{"formula": "MnCrAsO6", "sg": "No. 102", "xc": "r2SCAN+U", "bulk over shear modulus": 1.85, "longitudinal sound speed [km/s]": 8.74, "transverse sound speed [km/s]": 4.90, "mean sound speed [km/s]": 5.45, "Debye temperature [K]": 769, "minimum lattice thermal conductivity [W/(m K)]": 2.3}
{"formula": "Hf2MnAl3", "sg": "No. 194", "xc": "r2SCAN", "remark": "metallic, and in good metals electrons carry most of the heat", "bulk over shear modulus": 1.20, "longitudinal sound speed [km/s]": 5.63, "transverse sound speed [km/s]": 3.54, "mean sound speed [km/s]": 3.89, "Debye temperature [K]": 451, "minimum lattice thermal conductivity [W/(m K)]": 1.1}
{"formula": "Ba3AlO", "sg": "Pm-3m", "xc": "r2SCAN+rVV10", "remark": "metallic, and in good metals electrons carry most of the heat", "bulk over shear modulus": 2.07, "longitudinal sound speed [km/s]": 3.58, "transverse sound speed [km/s]": 1.94, "mean sound speed [km/s]": 2.17, "Debye temperature [K]": 203, "minimum lattice thermal conductivity [W/(m K)]": 0.41}
{"formula": "FeCr2IrO8", "sg": "No. 65", "xc": "r2SCAN+U", "remark": "metallic, and in good metals electrons carry most of the heat", "bulk over shear modulus": 2.29, "longitudinal sound speed [km/s]": 7.25, "transverse sound speed [km/s]": 3.81, "mean sound speed [km/s]": 4.26, "Debye temperature [K]": 588, "minimum lattice thermal conductivity [W/(m K)]": 1.8}
{"formula": "Nb6RhAl", "sg": "No. 200", "xc": "r2SCAN", "remark": "metallic, and in good metals electrons carry most of the heat", "bulk over shear modulus": 2.19, "longitudinal sound speed [km/s]": 6.07, "transverse sound speed [km/s]": 3.23, "mean sound speed [km/s]": 3.61, "Debye temperature [K]": 416, "minimum lattice thermal conductivity [W/(m K)]": 1.0}
{"formula": "Ti4TaAl3", "sg": "No. 123", "xc": "r2SCAN", "remark": "metallic, and in good metals electrons carry most of the heat", "bulk over shear modulus": 2.30, "longitudinal sound speed [km/s]": 5.86, "transverse sound speed [km/s]": 3.08, "mean sound speed [km/s]": 3.44, "Debye temperature [K]": 403, "minimum lattice thermal conductivity [W/(m K)]": 1.0}
{"formula": "YPdAuZn", "sg": "R3m", "xc": "r2SCAN", "remark": "metallic, and in good metals electrons carry most of the heat", "bulk over shear modulus": 3.04, "longitudinal sound speed [km/s]": 3.73, "transverse sound speed [km/s]": 1.78, "mean sound speed [km/s]": 2.01, "Debye temperature [K]": 223, "minimum lattice thermal conductivity [W/(m K)]": 0.56}
{"formula": "Mg2Co3Cu", "sg": "R-3m", "xc": "r2SCAN", "remark": "metallic, and in good metals electrons carry most of the heat", "bulk over shear modulus": 1.87, "longitudinal sound speed [km/s]": 5.66, "transverse sound speed [km/s]": 3.16, "mean sound speed [km/s]": 3.52, "Debye temperature [K]": 440, "minimum lattice thermal conductivity [W/(m K)]": 1.2}
{"formula": "half-Heusler HfPtSn", "xc": "r2SCAN", "bulk over shear modulus": 2.09, "longitudinal sound speed [km/s]": 4.43, "transverse sound speed [km/s]": 2.40, "mean sound speed [km/s]": 2.67, "Debye temperature [K]": 287, "minimum lattice thermal conductivity [W/(m K)]": 0.67}
{"formula": "In2Ta2NbSe6", "sg": "No. 155", "xc": "r2SCAN", "remark": "metallic, and in good metals electrons carry most of the heat", "bulk over shear modulus": 1.17, "longitudinal sound speed [km/s]": 2.88, "transverse sound speed [km/s]": 1.82, "mean sound speed [km/s]": 2.00, "Debye temperature [K]": 205, "minimum lattice thermal conductivity [W/(m K)]": 0.43}
{"formula": "ScHf4Zr3N8", "sg": "No. 166", "xc": "r2SCAN", "remark": "metallic, and in good metals electrons carry most of the heat", "bulk over shear modulus": 1.59, "longitudinal sound speed [km/s]": 6.92, "transverse sound speed [km/s]": 4.05, "mean sound speed [km/s]": 4.49, "Debye temperature [K]": 588, "minimum lattice thermal conductivity [W/(m K)]": 1.6}
{"formula": "Y3AlS6", "sg": "Cmc21", "xc": "r2SCAN", "bulk over shear modulus": 2.14, "longitudinal sound speed [km/s]": 5.67, "transverse sound speed [km/s]": 3.04, "mean sound speed [km/s]": 3.40, "Debye temperature [K]": 356, "minimum lattice thermal conductivity [W/(m K)]": 0.81}
{"formula": "NpMn2Ge2", "sg": "I4/mmm", "xc": "r2SCAN", "remark": "metallic, and in good metals electrons carry most of the heat", "bulk over shear modulus": 1.34, "longitudinal sound speed [km/s]": 4.29, "transverse sound speed [km/s]": 2.63, "mean sound speed [km/s]": 2.90, "Debye temperature [K]": 327, "minimum lattice thermal conductivity [W/(m K)]": 0.76}
{"formula": "Eu2I3Br", "sg": "P3m1", "xc": "r2SCAN+rVV10", "bulk over shear modulus": 1.95, "longitudinal sound speed [km/s]": 2.13, "transverse sound speed [km/s]": 1.18, "mean sound speed [km/s]": 1.31, "Debye temperature [K]": 113, "minimum lattice thermal conductivity [W/(m K)]": 0.21}
{"formula": "MgPd6Zn", "sg": "No. 123", "xc": "r2SCAN", "remark": "metallic, and in good metals electrons carry most of the heat", "bulk over shear modulus": 4.05, "longitudinal sound speed [km/s]": 4.51, "transverse sound speed [km/s]": 1.95, "mean sound speed [km/s]": 2.20, "Debye temperature [K]": 266, "minimum lattice thermal conductivity [W/(m K)]": 0.77}
{"formula": "MgCrBO4", "sg": "No. 62", "xc": "r2SCAN+U", "bulk over shear modulus": 1.58, "longitudinal sound speed [km/s]": 9.05, "transverse sound speed [km/s]": 5.30, "mean sound speed [km/s]": 5.88, "Debye temperature [K]": 838, "minimum lattice thermal conductivity [W/(m K)]": 2.5}
{"formula": "RuGe", "sg": "No. 62", "xc": "r2SCAN", "remark": "metallic, and in good metals electrons carry most of the heat", "bulk over shear modulus": 2.31, "longitudinal sound speed [km/s]": 5.68, "transverse sound speed [km/s]": 2.98, "mean sound speed [km/s]": 3.33, "Debye temperature [K]": 405, "minimum lattice thermal conductivity [W/(m K)]": 1.1}
{"formula": "ScMg2Zr", "sg": "No. 99", "xc": "r2SCAN", "remark": "metallic, and in good metals electrons carry most of the heat", "bulk over shear modulus": 1.42, "longitudinal sound speed [km/s]": 5.73, "transverse sound speed [km/s]": 3.45, "mean sound speed [km/s]": 3.82, "Debye temperature [K]": 399, "minimum lattice thermal conductivity [W/(m K)]": 0.87}
{"formula": "CaPt2AlGe", "sg": "P4/nmm", "xc": "r2SCAN", "remark": "metallic, and in good metals electrons carry most of the heat", "bulk over shear modulus": 6.00, "longitudinal sound speed [km/s]": 3.80, "transverse sound speed [km/s]": 1.40, "mean sound speed [km/s]": 1.59, "Debye temperature [K]": 179, "minimum lattice thermal conductivity [W/(m K)]": 0.53}
{"formula": "Cs2CoS2", "sg": "No. 72", "xc": "r2SCAN+rVV10", "bulk over shear modulus": 3.82, "longitudinal sound speed [km/s]": 2.88, "transverse sound speed [km/s]": 1.27, "mean sound speed [km/s]": 1.43, "Debye temperature [K]": 136, "minimum lattice thermal conductivity [W/(m K)]": 0.31}
{"formula": "BaAu3Si", "sg": "No. 129", "xc": "r2SCAN", "remark": "metallic, and in good metals electrons carry most of the heat", "bulk over shear modulus": 3.17, "longitudinal sound speed [km/s]": 3.18, "transverse sound speed [km/s]": 1.50, "mean sound speed [km/s]": 1.69, "Debye temperature [K]": 177, "minimum lattice thermal conductivity [W/(m K)]": 0.43}
{"formula": "MgV2O6", "sg": "No. 38", "xc": "r2SCAN", "bulk over shear modulus": 3.21, "longitudinal sound speed [km/s]": 5.87, "transverse sound speed [km/s]": 2.76, "mean sound speed [km/s]": 3.10, "Debye temperature [K]": 376, "minimum lattice thermal conductivity [W/(m K)]": 1.0}
{"formula": "K2ReI6", "sg": "No. 14", "xc": "r2SCAN+rVV10", "bulk over shear modulus": 2.62, "longitudinal sound speed [km/s]": 2.09, "transverse sound speed [km/s]": 1.05, "mean sound speed [km/s]": 1.18, "Debye temperature [K]": 104, "minimum lattice thermal conductivity [W/(m K)]": 0.21}
{"formula": "FeCo5Ge3", "sg": "No. 193", "xc": "r2SCAN", "remark": "metallic, and in good metals electrons carry most of the heat", "bulk over shear modulus": 3.26, "longitudinal sound speed [km/s]": 5.43, "transverse sound speed [km/s]": 2.53, "mean sound speed [km/s]": 2.85, "Debye temperature [K]": 375, "minimum lattice thermal conductivity [W/(m K)]": 1.1}